Calculated properties

[PBEsol ΔSCF on HSE06 geometries] SiO2 layer on the (111) surface of silicon, Si atom (bonded to 4 Si at 2.36 to 2.42 Å; 2.4 Å from the defect's centre; 1.5 Å into the Si from the interface) at a Si vacancy (charge -1; spin moment 1 μB; 0.9 Å into the Si from the interface) in a stack (remark: atoms' shifts narrowly missed their lab check; one small model of the interface; the carrier is trapped on other atoms nearby; the frozen core made Si's shifts 12% too large in test molecules): initial-state contribution to the Si 2p core-level shift relative to the mean line position inside the defect-free Si = -0.52 eV, final-state component of the Si 2p CLS (vs. defect-free Si interior average) = 0.05 eV
[PBEsol ΔSCF on HSE06 geometries] SiO2 on the polar faces of 4H-SiC, Si atom (bonded to 4 C at 1.84 to 1.88 Å; bonded to the added C; 5.8 Å into the 4H-SiC from the interface at the Si face (0001) of 4H-SiC) at interstitial C (charge +1; spin moment 1 μB; 6.8 Å into the 4H-SiC from the interface at the Si face (0001) of 4H-SiC) in a stack (remark: atoms' shifts narrowly missed their lab check; one small model of the interface; the frozen core made Si's shifts 12% too large in test molecules): Si 2p binding-energy shift excluding final-state screening, vs. the same atom with no defect = 0.53 eV, contribution of final-state screening to the silicon 2p XPS shift compared with the same atom without the defect = -0.10 eV